Calculations on a Si vacancy with added H near the interface of HfO2/SiO2 on Si(001) (3.0 Å into the Si from interface 1, the upper (001) face of Si against SiO2) with TASK (remark: one site in one model; the same calculation in HSE06 missed its lab check) yield a transition level above valence band of Si (+1/0) of 0.00 eV and a transition level above valence band of Si (0/-1) of 0.60 eV.
With r²SCAN, we obtain for interstitial O near the Si2N2O/Si(001) interface (2.6 Å inside a-Si2N2O from interface 2, Si coordination number 3 (q = 0) and 3 (q = -2)) (remark: one site in one model; one charge is only metastable; the same calculation in HSE06 missed its lab check) a transition level above valence band of Si (0/-2) of 1.44 eV.
Calculations on interstitial C near the interface of SiO2 on Si(001) (model 2) (1.3 Å into the Si from interface 1, bonded to 3 Si at charge +1, bonded to 3 Si at charge -2) with r²SCAN (remark: one site in one model; one charge is only metastable; the same calculation in HSE06 missed its lab check) yield a transition level above valence band of Si (0/-1) of 1.06 eV.
Calculations on missing N atom near the interface of a Si3N4 film on Si(111) (0.8 Å deep in the a-Si3N4 layer measured from interface 1, bonded to 3 Si) with r²SCAN (remark: one site in one model; a metastable level in HSE06; the same calculation in HSE06 missed its lab check) yield a transition level above valence band of Si (0/-1) of 0.75 eV.
Calculations on a V_O–F complex near the Si(001)/Si4O5N2 interface (distance from interface 1 into the amorphous Si4O5N2: 4.7 Å) with HISS (remark: one site in one model; its depth differs with its charge; the same calculation in HSE06 missed its lab check) yield a transition level above valence band of Si (+1/0) of 0.83 eV.
Calculations on a Si monovacancy near the interface between Al2O3 and Si(001) (3.0 Å into the Si from interface 2, the lower (001) face of Si against Al2O3, at a site bonded to 4 Si) with HSE06 (remark: one site in one model; one charge is only metastable; a nearby site is lower; a lower state of another sort isn't counted; this method missed its lab check) yield a transition level above valence band of Si (+2/+1) of -0.25 eV, a transition level below conduction band of Si (+2/+1) of 1.38 eV, a transition level above valence band of amorphous Al2O3 (+2/+1) of 3.17 eV and a transition level below conduction band of amorphous Al2O3 (+2/+1) of 2.27 eV.
Calculations on an O vacancy near the interface of ZrO2/SiO2 on Si(001) (2.8 Å deep in a-ZrO2, measured from interface 3, the 2nd SiO2/ZrO2 interface, 4-fold Zr-coordinated site) with TASK (remark: one site in one model; the glass itself may hold the carrier; the defect moves or rebonds away from this site; a lower structure may be missing; the same calculation in HSE06 missed its lab check) yield a transition level above valence band of Si (+2/0) of 0.56 eV.
Calculations on a Si dangling bond backed by two Si and one O, with the dangling-bond Si swapped for As, near the HfO2 interface on Si(001) (d = 0.5 Å into Si, interface 1: upper Si(001)/HfO2) with TASK (remark: one site in one model; the same calculation in HSE06 missed its lab check) yield a transition level above valence band of Si (0/-2) of 0.61 eV.
With TASK, we obtain for V_Si near the interface of Hf0.5Zr0.5O2/SiO2 on Si(001) (in Si, 7.2 Å from interface 1 (upper Si(001) face in contact with SiO2), site coordinated by 4 Si) (remark: one site in one model; a nearby site is lower; a lower state of another sort isn't counted; the same calculation in HSE06 missed its lab check) a transition level above valence band of Si (+1/0) of 0.02 eV.